Li2TlAlSe4 (I-4), neutral Al vacancy, 40-atom cell / r2SCAN meta-GGA / average displacement of first-nearest-neighbor atoms away from the defect site -0.508 Å / maximum change in position of a host atom 2.522 Å
Na2Li2HfO4 (C2/m), (001) surface, 6.1 Å film / vdW-DF2 / electron affinity (EA) 1.4 eV
La2RuPt3P4 (P-4m2), neutral lanthanum vacancy defect, supercell of 30 atoms / OFR2 / N(E) within ~0.4 eV of EF 0.544 states/eV per atom
Hf2Nb3C2N3 (100) surface (C2/m), film 13.8 angstroms in thickness / MVS / N(E) within ~0.2 eV of EF 0.421 states/eV per atom
TaFeP (Pnma) / DFT (PBEsol) / mean atomic volume 12 A^3/atom
ordered Mg0.2Cd0.6Zn0.2Te (11-20) surface (R3m), film 4.5 angstroms in thickness / DFT-LDA (remark: doubtful: it includes the strain energy of another functional's geometry) / surface energy 0.4 J/m^2
Ca5LaN4 (100) surface (C2/m), film 7.6 angstroms in thickness / HSE06 hybrid DFT / N(E) within ~0.2 eV of EF 0.319 states/eV per atom
Sr2Ca (110) surface (I4/mmm), film 11.6 angstroms in thickness / AM05 / N(E) within ~0.2 eV of EF 1.256 states/eV per atom
Ca2MnBiO6 (010) surface (C2/m), film 11.1 angstroms in thickness / DFT-LDA (remark: not the ground state) / N(E) within ~0.2 eV of EF 0.273 states/eV per atom / spin polarization near EF 57.16 % / largest on-site spin moment 2.889 μB
AgAuAl2O4 (P-6m2), cadmium at the aluminum position, 1 out of 8 / r2SCAN meta-GGA (remark: doubtful: two programs disagree under PBEsol) / energy of substitution 7.3 eV
ZrBr2I2 (C2/c), neutral Zr vacancy, 30-atom cell / rVV10 / maximum change in position of a host atom 2.292 Å
Sr2HfBiO6 (010) surface (P2_1/c), film 11.9 angstroms in thickness / DFT (PBEsol) / IP 5.3 eV
Cs2ThI6 (Fm-3m) / BEEF-vdW (remark: doubtful) / harmonic average of the effective mass of holes over crystal directions 1.280 m₀
delafossite YCuO2 (R-3m), Au substituting for Cu, 1 in 7 / vdW-DF3-opt1 / energy of substitution 0.6 eV
ordered GaTe0.5Se0.5 (P2/m) / SCAN+rVV10 (remark: doubtful) / conduction-band effective mass 0.16 m₀
WMo2Ru5 (Fmm2), neutral ruthenium-on-tungsten antisite, supercell of 32 atoms / GAM / N(E) within ~0.4 eV of EF 0.933 states/eV per atom
YRhSb (F-43m), lutetium at the yttrium position, 1 out of 8 / DFT (PBEsol) / N(E) within ~0.4 eV of EF 0.908 states/eV per atom
Si7C4Ge3 (P1), P substituting for C (site 1 of 4), 1 in 8 / r2SCAN meta-GGA (remark: doubtful: it includes the strain energy of another functional's geometry) / energy of substitution 1.2 eV
TiZnIn2 (P4/mmm), cadmium at the zinc position, 1 out of 8 / DFT (PBEsol) / energy of substitution 0.2 eV
La2Rh2Au (P2/m) / DFT (PBEsol) / elastic-constant Debye temperature TD 182.1 K
BaRuIrGe2 (I-4m2), neutral germanium vacancy defect, supercell of 25 atoms / HSE12s / N(E) within ~0.4 eV of EF 0.340 states/eV per atom
Hf3Au5 (P4/mmm), neutral gold-on-hafnium antisite (10-fold site), supercell of 32 atoms / DFT (PBEsol) / N(E) within ~0.4 eV of EF 0.497 states/eV per atom
HfSnO4 (Cmmm) / HSE06 hybrid DFT / unit-cell edge length a 6.827 Å / b-axis lattice constant 6.773 Å / c lattice constant 3.199 Å / ρ 8.110 g cm⁻³ / ⟨dNN⟩ 2.067 Å / mean nearest-neighbour (NN) distance of hafnium for a coordination number of 6 2.084 Å
ordered Mg0.5Zn0.5MoN2 (P-3m1), carbon at the nitrogen position (next to 3 Mg and 3 Mo), 1 out of 16 / r²SCAN+rVV10 / energy of substitution 2.7 eV
LaYAl2 (P4/mmm) / r²SCAN+rVV10 / N(E) within ~0.2 eV of EF 0.392 states/eV per atom / mean carrier speed at the Fermi energy 5.047 10⁵ m/s
Y8Al (110) surface (I4/mmm), film 22.1 angstroms in thickness / DFT (PBEsol) / surface energy 1.1 J/m^2
ordered Mg0.2Cd0.8Se0.2Te0.8 (Cm), arsenic at the tellurium position (site 3 of 4), 1 out of 12 / HSE06 hybrid DFT (remark: doubtful: it includes the strain energy of another functional's geometry) / energy of substitution 2.3 eV
LuBiO4 (010) surface (C2/c), film 5.5 angstroms in thickness / r²SCAN+D4 / surface energy 1.5 J/m^2
TaSi2C3 (Cm) / r²SCAN+SOC / N(E) within ~0.4 eV of EF 0.250 states/eV per atom
Li4Sr4AsP3 (Pm) / mTASK / conduction-band effective mass 0.54 m₀
Ir2Ni (001) surface (Pnma), film 11.8 angstroms in thickness / HISS / work function 5.2 eV
Y2NiGa (P4/mmm) / DFT-LDA / N(E) within ~0.4 eV of EF 0.660 states/eV per atom